Calculated properties

r²SCAN ΔSCF run on low-density a-InGaZnO4 (ρ = 4.75 g/cm³), Zn atom (with a share of the trapped electrons; neighbours O at 1.91 Å; nearest metal Zn at 2.35 Å; 4.54 Å from the defect) at an O vacancy holding one H (charge -1; as H on metal; the missing O was bonded to 1 In, 2 Ga and 1 Zn; nearest metals Ga at 1.9 Å, Ga at 2.2 Å, In at 2.3 Å, Ga at 2.9 Å and Zn at 3.0 Å) (remark: not checked against measurements; a learned potential made the glass; metals trap two of the electrons, and in HSE06 such forms are almost never as stable as charge +1; without the cell's charged background, about 0.2 eV higher per unit of positive charge) finished: Zn 2p core-level binding energy shift relative to the Zn average in the defect-free film = 0.43 eV